Calculated properties

Zr8Ag (I4/mmm) / r2SCAN / energy of formation: 0.08 eV per atom
Ga4Bi3As (R3m) / r2SCAN+rVV10 / energy of formation: -0.05 eV per atom